Calculated properties

| compound | symmetry | system | functional | remark | result |
|---|---|---|---|---|---|
| intermetallic Ca2Pd2Ag | Immm | - | LDA | - | density of states within about 0.2 eV of the Fermi level 0.333 states/eV per atom |
| double perovskite Sr2CoNbO6 | Fm-3m | neutral vacancy on the Sr sublattice (VSr), 40-atom cell | r2SCAN | - | mean outward shift of the defect site's first shell of neighbours 0.077 Å; largest shift of a host atom 0.145 Å |
| manganese iron germanide MnFe6Ge | P-6m2 | neutral antisite Ge on the Fe sublattice (GeFe) (site 2 of 2), 24-atom cell, from the pure elements | PET-OMat-S (machine-learned potential) | - | formation energy 0.1 eV |
| intermetallic ScIrGa2 | P21/m | (001) slab, 14.4 Å film | HSE06 | - | theoretical band gap 0.0 eV |
| SrLa4Se5 | I4/mmm | - | PET-OMat-S (machine-learned potential) | without LO-TO splitting | highest zone-center phonon frequency 175 cm-1 |
| In7P4As2Sb | Cm | neutral In vacancy (site 6 of 7), 42-atom cell, from the pure elements | r2SCAN | - | formation energy 4.4 eV |
| MoAs2 (molybdenum diarsenide) | C2/m | Ca substitutional on Mo (CaMo), 8.33% Ca | LDA | - | density of states within about 0.4 eV of the Fermi level 0.408 states/eV per atom |
| intermetallic MgZrRhZn | F-43m | (110) slab, 9.1 Å film | MACE-MPA-0 (machine-learned potential) | - | surface energy 1.3 J/m2 |